DFT results

Within r2SCAN, Cr1 Ga1 O3 (space group C2/c, #15) is found to have a density of 5.36 g/cm³, an energy above competing phases of 9 meV/atom and a cohesive energy of 5.22 eV/atom.
CuHg2GaS4 (space group I-42m) was studied in r2SCAN, where its density equals 6.24 g/cm³, its energy above competing phases equals 33 meV/atom and its cohesive energy equals 2.88 eV/atom.
Within r2SCAN+rVV10, Ag1 Al3 As2 Te2 (space group P-4m2, #115) is found to have a density of 4.69 g/cm³, an energy above competing phases of 32 meV/atom and a cohesive energy of 3.66 eV/atom.
Ag3 In3 Mg1 (space group R3m, #160) was studied in r2SCAN, where its density equals 7.76 g/cm³, its energy above competing phases equals 47 meV/atom, its cohesive energy equals 2.57 eV/atom and its states at Fermi level equals 0.28 per eV per atom.
O3 Pd1 Sr2 (space group Immm, #71) was studied in r2SCAN, where its density equals 6.05 g/cm³, its energy above competing phases equals -39 meV/atom and its cohesive energy equals 4.98 eV/atom. In the lab, O3 Pd1 Sr2 (Immm) shows a density of 6.06 g/cm³ (X-ray density, X-ray powder diffraction).
Within r2SCAN, Ca1 Cu1 Rh1 (space group Ima2, #46) is found to have a density of 6.19 g/cm³, a cohesive energy of 3.98 eV/atom and a states at Fermi level of 0.316 per eV per atom.
Within r2SCAN, Ir1 Ni1 Si1 (space group Pnma, #62) is found to have a density of 12.81 g/cm³, an energy above competing phases of 31 meV/atom, a cohesive energy of 6.01 eV/atom and a states at Fermi level of 0.60 per eV per atom.
Mn1 Sn4 (space group I4/mmm, #139) was studied in r2SCAN+rVV10, where its density equals 7.02 g/cm³.